DFT results

monoclinic Mg2 Pb3 S5 (space group C2/m, monoclinic), Bi_{Mg} defect, 1/6 substitution; DFT-HSE06; calculated largest spacing between adjacent energy levels near the Fermi level 0.374 eV; calculated electronic gap between occupied and empty levels 0.000 eV
HfNb2N (space group P4/nmm), (100) surface, 6.5 Å film; DFT-HSE06; calculated electronic band gap 0.0 eV
(010)-oriented monoclinic Ge1 Hf2 Ni1 Si1 surface (space group C2/m, monoclinic), film thickness 5.8 Å; DFT-PBEsol; N(E) within ~0.2 eV of E_F 0.877 states/eV per atom
cubic Al2 C1 O1 Sc6 (space group Fm-3m, cubic), neutral Al_{i} defect, 30 atoms per supercell, pure elements as reference; MACE-MPA-0 (machine-learned potential); formation energy E_f 2.8 eV
(100)-oriented tetragonal As1 Ca2 H1 surface (space group P4/nmm, tetragonal), film thickness 8.7 Å; DFT-PBEsol; surface formation energy 0.7 J/m^2
hexagonal In2 N2 Sr1 (space group P63/mmc, hexagonal), neutral V_{Sr} defect, 40 atoms per supercell, pure elements as reference; r²SCAN+D3(BJ) (remark: doubtful); formation energy E_f 5.3 eV
I6 Li2 Pd1, 2D slab; DFT-r2SCAN; unit-cell parameter a 7.125 angstrom; thickness d from the bottommost to the topmost atom 3.180 angstrom
monoclinic Cs2 Se3 Sn1 Te1 Zn1 (space group Cm, monoclinic); PET-OMat-S (machine-learned potential); bulk modulus B 16 GPa